Simulation summary

- In2Se5(100) (I4/m), 10.9 Å film: hybrid DFT (HSE06) calculated band gap Eg 2.17 eV
- Ta3TiC4 (I4/mmm): DFT (r2SCAN) calculated band gap Eg 0.00 eV
- RhPtNiGa (F-43m), (110) surface, 8.4 Å film: PBEsol+DMFT calculated band gap Eg 0.00 eV
- La3ZnIn2(110) (P4/mmm), 10.6 Å film: vdW-DF3-opt1 calculated band gap Eg 0.00 eV